DFT results

reaction NH3* → NH2* + H* on Ru(0001) precovered with 1.3 dmpd per nm², 1.59 nm² cell, dmpd: 2,4-dimethylpentadienyl by r2SCAN+rVV10//rev-vdW-DF2 (remark: not checked against measurements) => reaction energy at infinite separation of the adsorbed species -0.39 eV
the reaction Al(CH3)3Cl* + MoCl3* → Al(CH3)2Cl* + Mo(CH3)Cl3* on Mo(111) by optB88-vdW//rev-vdW-DF2 (remark: this method puts whole depositions too far uphill) => reaction energy at infinite separation of the adsorbed species -0.70 eV
CHCO(a) → CH(a) + CO(a) on the rhodium (211) surface by optB88-vdW//rev-vdW-DF2 (remark: not checked against measurements) => reaction energy at infinite separation of the adsorbed species -0.80 eV
amorphous SiO$_2$ with 4.1 OH/nm², reaction Ru(tmm)(CO)3 → Ru(tmm)(CO)2* + CO (Ru(tmm)(CO)3 = tricarbonyl(trimethylenemethane)ruthenium) at a full inhibitor layer of 2,2,6,6-tetramethyl-3,5-heptanedione (enol) (bound by Hthd + OH* → C11H19O2* + H2O; 1.4 per nm²), less one molecule per cell,, lateral cell area: 1.45 nm² by rev-vdW-DF2//r2SCAN+rVV10 (remark: not checked against measurements; one patch of a glass that a learned potential made; the slab has a lower form) => reaction energy before product desorption, relative to the separated reactants 0.62 eV, ΔE$_{rxn}$ (separated reactants → separated products) 0.88 eV
W(110) (clean surface), reaction Ru(EtCp)(dmpd) → C14H19Ru* + H* (by C-H scission; Ru(EtCp)(dmpd) = (2,4-dimethylpentadienyl)(ethylcyclopentadienyl)ruthenium), lateral cell area: 1.13 nm² by optB88-vdW//r2SCAN+rVV10 (remark: not checked against measurements) => reaction energy before product desorption, relative to the separated reactants -5.60 eV
a-Si$_3$N$_4$ with 4.3 NH$_2$/nm² and 4.3 NH/nm², reaction N-H* + GeH4 → N-GeH3* + H2, lateral cell area: 1.16 nm² by rev-vdW-DF2//r2SCAN+rVV10 (remark: not checked against measurements; its edge-sharing tetrahedra may be unusually reactive; one patch of a glass that a learned potential made; the slab has a lower form) => reaction energy before product desorption, relative to the separated reactants -0.11 eV, ΔE$_{rxn}$ (separated reactants → separated products) -0.01 eV, energy required to desorb the gaseous product 0.10 eV
reaction Mo(N(CH3)2)* → Mo* + N(CH3)2* on Si-terminated tetragonal MoSi2(112) by rev-vdW-DF2 (remark: this method puts whole depositions too far uphill) => reaction energy at infinite separation of the adsorbed species 0.32 eV
dissociation of SiH$_2$OC(CF$_3$)(CHC(CF$_3$)(O))* into hfac* and SiH$_2$* on the Ir(211) surface, hfac: hexafluoroacetylacetonate by RPBE//rev-vdW-DF2 (remark: not checked against measurements; a pose with a barely broken bond is lower) => reaction energy at infinite separation of the adsorbed species -0.45 eV
CH$_3$N* dissociation into CH$_3$* and N* on the Si-terminated C49-TiSi$_2$(021) surface (a < c < b) by RPBE//rev-vdW-DF2 (remark: not checked against measurements) => reaction energy at infinite separation of the adsorbed species -0.68 eV
pristine Si(100) in the p(2×2) asymmetric-dimer structure, etch step XeF2(g) → 2 F (each on 1 Si) + Xe (near the surface, with no covalent bond to it) (XeF2 breaking its Xe-F bond), periodic slab with a lateral area of 1.18 nm² by RPBE//r2SCAN+rVV10 (remark: not checked against measurements) => product energy minus the sum of the isolated reactant energies -7.12 eV
Cu$_2$O(100) with a bridging OH density of 5.6 nm⁻², as a model of the native oxide on Cu, reaction [C6H6N]* + MoCl5 → Cl* + [C6H6N]MoCl4 at a full inhibitor layer of aniline (bound by aniline + OH* → C6H6N* + H2O; 4.2 per nm²), lateral cell area: 1.43 nm² by r2SCAN+rVV10 (remark: not checked against measurements; a surface atom is drawn up, over an unknown barrier; other bonds change too) => ΔE$_{rxn}$ (separated reactants → separated products) 0.38 eV
surface reaction RhF$_6$(ads) + Al(ads) → RhF$_5$(ads) + AlF(ads) on Al/Rh-terminated RhAl(110) by rev-vdW-DF2 (remark: this method puts whole depositions too far uphill) => reaction energy at infinite separation of the adsorbed species -4.72 eV
Nb(110) with 3.3 Cl per nm² on its terrace, etch step *NbOCl + *Cl → NbOCl2(g) (the Nb is an adatom, and takes Cl from the terrace), 1.23 nm² cell by r2SCAN+rVV10 (remark: not checked against measurements; the open-shell product is less sure) => ΔE to the separated products 5.84 eV, ΔE$_{des}$ of the gaseous product 5.33 eV, energy to desorb the gaseous product from its lowest-energy adsorbed form found 5.47 eV
amorphous Ta$_2$O$_5$ with 4.7 OH/nm², reaction [C6H6N]* + Ru(tmm)(CO)3 → [C6H6N]Ru(tmm)(CO)2* + CO (Ru(tmm)(CO)3 = tricarbonyl(trimethylenemethane)ruthenium) at a full inhibitor layer of aniline (bound by aniline + OH* → C6H6N* + H2O; 3.9 per nm²), less one molecule per cell,, lateral cell area: 1.27 nm² by HSE06-D3(BJ)//r2SCAN+rVV10 (remark: not checked against measurements; one patch of a glass that a learned potential made; the slab has a lower form) => reaction energy before product desorption, relative to the separated reactants 1.38 eV, ΔE$_{rxn}$ (separated reactants → separated products) 1.53 eV
the reaction SiCl* + H* → HCl* + Si* on Si-terminated tetragonal WSi2(112) by RPBE//rev-vdW-DF2 (remark: not checked against measurements) => reaction energy at infinite separation of the adsorbed species 1.23 eV
AlH(CH$_3$)I* → AlHI* + CH$_3$* on Al/Sc-terminated Al$_3$Sc(111) by rev-vdW-DF2 (remark: this method puts whole depositions too far uphill) => reaction energy at infinite separation of the adsorbed species 0.19 eV
monoclinic ZrO$_2$($\bar{1}$11), hydroxylated (4.5 bridging OH per nm²), reaction [C2H5O]* + HfCl4 → Cl* + [C2H5O]HfCl3* at a full inhibitor layer of ethanol (bound by EtOH + OH* → C2H5O* + H2O; 4.5 per nm²), lateral cell area: 1.33 nm² by rev-vdW-DF2//r2SCAN+rVV10 (remark: not checked against measurements; in the adsorbed product the ligand only bridges to the surface; other bonds change too) => reaction energy before product desorption, relative to the separated reactants -2.10 eV
amorphous Al$_2$O$_3$ with 7.2 OH/nm², reaction [C2H3O2]* + Mo(MeCp)(CO)2(NO) → [C2H3O2]Mo(MeCp)(CO)(NO)* + CO (Mo(MeCp)(CO)2(NO) = dicarbonyl(methylcyclopentadienyl)(nitrosyl)molybdenum) at a full inhibitor layer of acetic acid (bound by AcOH + OH* → C2H3O2* + H2O; 5.4 per nm²), lateral cell area: 1.11 nm² by optB88-vdW//r2SCAN+rVV10 (remark: not checked against measurements; one patch of a glass that a learned potential made; the reference layer relaxed to a lower form; the slab has a lower form) => reaction energy before product desorption, relative to the separated reactants 0.53 eV, ΔE$_{rxn}$ (separated reactants → separated products) 0.66 eV
bare TiN(100), reaction Zr(NMe2)4 → C8H23N4Zr* + H* (by C-H scission, with the H going to the surface's N; Zr(NMe2)4 = tetrakis(dimethylamido)zirconium), 1.16 nm² cell by r2SCAN+rVV10 (remark: not checked against measurements) => reaction energy before product desorption, relative to the separated reactants -2.06 eV
the reaction SiH2OCH3* → SiHOCH3* + H* on Si-terminated ZrSi2(021) (axes c < a < b) by optB88-vdW//rev-vdW-DF2 (remark: not checked against measurements) => reaction energy at infinite separation of the adsorbed species 0.00 eV
Ta(NH$_2$)Cl$_3$* dissociation to Ta(NH)Cl$_3$* + H* over ε-TaN(10$\bar{1}$1) with N termination by rev-vdW-DF2 (remark: this method puts whole depositions too far uphill) => reaction energy at infinite separation of the adsorbed species -1.05 eV
F-terminated Si$_{0.5}$Ge$_{0.5}$(100)-(2×1) surface with one F per dimer atom, etch step (*Si)2(*SiF)GeF + F2(g) → (*Si)(*SiF)GeF2 + *SiF (F2 breaking the Ge-Si back bond), Ge site with initial d(Ge–F) = 1.74 Å and d(Ge–Si) = 2.40, 2.41, 2.46 Å, 1.22 nm² supercell by HSE06-D3(BJ)//r2SCAN+rVV10 (remark: not checked against measurements; one random arrangement of the alloy) => reaction energy with the separated reactants as the zero of energy -6.13 eV
the reaction CH3* → CH2* + H* on Al-terminated γ-TiAl(110) by rev-vdW-DF2 (remark: not checked against measurements) => reaction energy at infinite separation of the adsorbed species -0.66 eV
CH$_2$C(CH)OH* dissociation to CH$_2$C(CH)O* + H* at the (111) surface of copper by RPBE//rev-vdW-DF2 (remark: not checked against measurements) => reaction energy at infinite separation of the adsorbed species 0.64 eV
splitting of chemisorbed AlBrI into adsorbed AlBr and an iodine adatom on Al-terminated Al$_3$Ta(110) by RPBE//rev-vdW-DF2 (remark: this method puts whole depositions too far uphill; the surface itself rearranges) => reaction energy at infinite separation of the adsorbed species 0.40 eV
surface reaction Al(CH$_3$)$_2$Cl* + CuCl* ⟶ Al(CH$_3$)$_2$Cl$_2$* + Cu* on the Al-terminated (001) slab of θ-phase CuAl$_2$ by RPBE//rev-vdW-DF2 (remark: this method puts whole depositions too far uphill; the surface itself rearranges) => reaction energy at infinite separation of the adsorbed species 0.20 eV
amorphous HfO$_2$ with 6.7 OH/nm², reaction [CH3O3S]* + Hf(NMe2)4 → NMe2* + [CH3O3S]Hf(NMe2)3* (Hf(NMe2)4 = tetrakis(dimethylamido)hafnium) at a full inhibitor layer of methanesulfonic acid (bound by MeSO3H + OH* → CH3SO3* + H2O; 4.2 per nm²), less one molecule per cell,, lateral cell area: 1.19 nm² by r2SCAN+rVV10 (remark: not checked against measurements; in the adsorbed product the ligand only bridges to the surface; one patch of a glass that a learned potential made; the reference layer relaxed to a lower form) => reaction energy before product desorption, relative to the separated reactants -0.71 eV
splitting of chemisorbed CH$_2$CH into adsorbed C$_2$H$_2$ and a hydrogen adatom on Si-terminated TaSi$_2$(10$\bar{1}$2) by r2SCAN+rVV10//rev-vdW-DF2 (remark: not checked against measurements) => reaction energy at infinite separation of the adsorbed species 0.00 eV
reaction TiI4* + Si* → TiI3* + SiI* on Si-terminated TiSi(210) (axes b < c < a) by rev-vdW-DF2 (remark: this method puts whole depositions too far uphill) => reaction energy at infinite separation of the adsorbed species 0.05 eV
H–N bond scission of NH* to H* + N* over the Co/Si termination of CoSi(100) by RPBE//rev-vdW-DF2 (remark: not checked against measurements) => reaction energy at infinite separation of the adsorbed species 0.69 eV
step in which adsorbed Ir(CH$_3$)(CO)$_3$ and adsorbed H react to give adsorbed Ir(CO)$_3$ and adsorbed CH$_4$ on Al/Ir-terminated IrAl(110) by r2SCAN+rVV10//rev-vdW-DF2 (remark: this method puts whole depositions too far uphill) => reaction energy at infinite separation of the adsorbed species 0.08 eV
clean 2×1 Si(001) with all top-layer sites occupied by germanium, reaction Bi (second layer) + Ge (top layer) → Bi (top layer) + Ge (second layer) (direct exchange between the top two layers; the two bonded atoms swap places directly, with no adatom or vacancy to help), 2.36 nm² slab cell by HSE06-D3(BJ)//r2SCAN+rVV10 (remark: not checked against measurements) => ΔE$_{rxn}$ -1.08 eV